Simulation summary

| formula | space group | functional | C44 [GPa] | polycrystalline Poisson's ratio ν (Hill average) | longitudinal acoustic velocity (polycrystalline average) [km s⁻¹] | transverse sound velocity v_t of the polycrystalline aggregate [km s⁻¹] | Debye temperature from elastic constants [K] |
|---|---|---|---|---|---|---|---|
| FeCo2Ni | No. 123 | PET-OMat-S (machine-learned potential) | 132.3 | 0.295 | 5.694 | 3.072 | 458.9 |